Calculated properties

In3Ga3S8 (Imm2), neutral S vacancy (site 4 of 4), 28-atom cell by PBEsol+D3(BJ) (remark: doubtful: the average over energy may be far from the value at the Fermi level itself, and can even change the other way) => density of states N(E) averaged over approximately E$_F$ ± 0.4 eV 0.207 states/eV per atom
SrCaPd2Ga4Si2 (C2) by DFT (r2SCAN) => mean separation ⟨d⟩ between calcium and its 16 closest neighbors 3.300 Å, mean separation ⟨d⟩ between strontium and its 16 closest neighbors 3.311 Å
IrIn2 (I4/mcm), (101) surface, 6.4 Å film by DFT (PBEsol) => density of states N(E) averaged over approximately E$_F$ ± 0.2 eV 0.505 states/eV per atom
PbSn2Te3 (Immm), (010) surface, 12.7 Å film by PET-OMat-S (machine-learned potential) => specific surface energy 0.10 J m-2
La$_3$CrO (Pm-3m) by WC => magnetic moment per atom 0.75 μ_B/atom
ScIn$_2$S$_4$ (Imma), Ga at the In position (Ga$_\text{In}$) (4-fold site), 1 in 8 by hybrid DFT (HSE06) (remark: doubtful: it includes the strain energy of another functional's geometry) => substitution energy -0.20 eV
tetragonal SrNbO$_3$, (100) slab, 8.5 Å film by DFT (r2SCAN) => specific surface energy 1.45 J m-2
YbBi2O4Cl (P4/mmm), neutral O vacancy, 32-atom cell by TPSS (remark: doubtful: the average over energy may be far from the value at the Fermi level itself, and can even change the other way) => density of states N(E) averaged over approximately E$_F$ ± 0.4 eV 0.413 states/eV per atom
6H-zinc monosulfide, neutral missing S atom (v$_\text{S}$) (site 2 of 3), 36-atom cell, Zn-rich by DFT (PBEsol) => formation energy 2.01 eV
NiAu$_5$In$_4$ (P-1) by DFT (r2SCAN) => density of states N(E) averaged over approximately E$_F$ ± 0.4 eV 0.384 states/eV per atom
Ba6Mn6Zn6Se17S (Cm) by DFT-LDA (remark: not the ground state) => calculated largest E$_g$ near the Fermi energy 0.584 eV, calculated ε(lowest unoccupied) − ε(highest occupied) 0.584 eV
Sc$_6$MnGa$_5$ (Immm), (001) slab, 13.9 Å film by DFT (PBEsol) => electron work function 4.00 eV
AgHg$_2$GaSe$_2$S$_2$ (Fmm2) by DFT-LDA (remark: doubtful: it includes the strain energy of another functional's geometry) => formation enthalpy -0.34 eV/atom
Mg3Y4Ir (P4/mmm), Lu substituting for Y (14-fold site), 1 in 16 by hybrid DFT (HSE06) => density of states N(E) averaged over approximately E$_F$ ± 0.4 eV 0.606 states/eV per atom
Mg3Pd12Ga (P4/mmm) by DFT (PBEsol) => unit-cell edge length a 3.910 Å, lattice parameter c 15.45 Å
In$_3$Se$_4$ (C2/m) by r2SCAN+D3(BJ) => mean atomic volume 25.3 Å³ per atom
Cd$_4$Te$_3$Se (Cm) by r2SCANh => calculated E$_{gap}$ 1.40 eV
FrNaH2 (P4/nmm), (100) surface, 13.5 Å film by DFT (PBEsol) => specific surface energy 0.23 J m-2
BaNiO3 (P63mc), Hf substituting for Ba, 1 in 6 by DFT (r2SCAN) => total spin magnetic moment of the cell 2 μ_B, highest spin magnetic moment among all atomic sites 0.649 μ_B
Mg$_2$ScCu (P4mm) by hybrid DFT (HSE06) => density of states N(E) averaged over approximately E$_F$ ± 0.4 eV 0.428 states/eV per atom
NbCrPt$_6$ (P4/mmm), vanadium at the Cr position, 1 in 4 by DFT (r2SCAN) => unit-cell edge length a 3.948 Å, lattice parameter c 7.862 Å, mean dopant-site bond length (CN = 12) 2.785 Å, atomic volume change ΔΩ/Ω$_0$ 0.010 %
LaGaAl$_3$ (I4mm), (100) slab, 10.6 Å film by DFT (PBEsol) => specific surface energy 1.08 J m-2
PdCu$_4$ (P4$_2$/m), Zn at the Cu position (Zn$_\text{Cu}$) (site 2 of 4), 1 in 32 by DFT (r2SCAN) => substitution energy -0.66 eV
α-Sr$_2$VO$_4$ by DFT (r2SCAN) => density of states N(E) averaged over approximately E$_F$ ± 0.4 eV 0.265 states/eV per atom, electron spin polarization in an energy window around E$_F$ 94.84 %, highest spin magnetic moment among all atomic sites 0.858 μ_B